Ir on c-BN(001) was studied in r2SCAN with HSE06 band edges (remark: this method failed its lab check), where its n-SBH equals 3.47 eV and its p-SBH equals 2.31 eV.
Within r2SCAN with hybrid band edges, amorphous Al0.7Si0.3O1.65 on an InAlAs2 substrate (remark: a learned potential made the glass; this method failed its lab check) is found to have an electron tunneling barrier of 2.90 eV and a hole tunneling barrier of 3.607 eV.
Within r2SCAN+rVV10 with HSE06 band edges, bcc W (111) deposited on apatite Ca5P3O12F (0001) (remark: this method failed a lab check: a barrier's change between two metals on one substrate) is found to have an n-SBH of 2.83 eV and a p-SBH of 4.71 eV.
Within r2SCAN+rVV10 with HSE06 band edges, AlB2-type YSi2 (10-10) deposited on orthorhombic In4Se3 (010) (remark: this method failed a lab check: a barrier's change between two metals on one substrate) is found to have an n-SBH of 0.43 eV and a p-SBH of 0.20 eV.